Computed values

According to r2SCAN+rVV10, Fm-3m ZrO2(111), distorted by relaxation, on Fm-3m Ir(111) (remark: an idealized interface; this method failed its lab check) has an inverse interface capacitance with frozen ions of -0.1 m²/F and an added equivalent oxide thickness with frozen ions of 0.0 Å.
According to r2SCAN+rVV10, I41/amd HfSiO4(110) on P63/mmc Ti(10-10) (remark: an idealized interface; this method failed its lab check) has an inverse interface capacitance with frozen ions of -2.9 m²/F and an added equivalent oxide thickness with frozen ions of -1.0 Å.
According to r2SCAN+rVV10, ZrO2(110) (Pca2_1)/Pt(111) (Fm-3m) (remark: an idealized interface; this method failed its lab check) has an inverse interface capacitance with frozen ions of -0.2 m²/F and an added equivalent oxide thickness with frozen ions of -0.1 Å.
At the r2SCAN+rVV10 level, Si2N2O(110) (Cmc2_1)/HfN(100) (Fm-3m) (remark: an idealized interface; this method failed its lab check) shows an inverse interface capacitance with frozen ions of 0.2 m²/F and an added equivalent oxide thickness with frozen ions of 0.1 Å.
According to r2SCAN+rVV10, ZrO2(210) (Pca2_1)/WN(0001) (P-6m2) (remark: an idealized interface; this method failed its lab check) has an inverse interface capacitance with frozen ions of 0.4 m²/F and an added equivalent oxide thickness with frozen ions of 0.1 Å.
At the r2SCAN+rVV10 level, SrZrO3(010) (Pnma)/Au(100) (Fm-3m) (remark: an idealized interface; this method failed its lab check) shows an inverse interface capacitance with frozen ions of -0.5 m²/F and an added equivalent oxide thickness with frozen ions of -0.2 Å.
According to r2SCAN+rVV10, ScAlN2(110) (Pmc2_1)/Pt(110) (Fm-3m) (remark: an idealized interface; this method failed its lab check) has an inverse interface capacitance with frozen ions of -1.4 m²/F and an added equivalent oxide thickness with frozen ions of -0.5 Å.
At the r2SCAN+rVV10 level, Al2O3(0001) (R-3c)/InSe monolayer (remark: an idealized interface; this method failed its lab check) shows an inverse interface capacitance with frozen ions of 4.5 m²/F and an added equivalent oxide thickness with frozen ions of 1.6 Å.